DFT results

orthorhombic PtPdSi2 in Pmc21
functional: r2SCAN+rVV10
volume per atom: 15 Å³/atom